1. acac_ad + H2O_ad → Hacac_ad + OH_ad on the (10-15) surface of Ru, Hacac: acetylacetone (enol), acac: acetylacetonate: optB88-vdW//rev-vdW-DF2 (remark: the same calculation in rev-vdW-DF2 missed its lab check) barrier height from the separately adsorbed reactants 0.45 eV
2. reaction MoF5* + BH2* → MoF4* + BH2F* on Mo(110) precovered with 23.2 B per nm², 1.12 nm² cell: rev-vdW-DF2 (remark: this method missed its lab check on clean surfaces' barriers; a ligand has nearly left the adsorbed molecule; an adsorbed state may be short-lived; the barrier may be too low, as DFT didn't follow the whole path; only an estimate, as no saddle converged; further bonds break past the saddle) barrier height from the separately adsorbed reactants 0.75 eV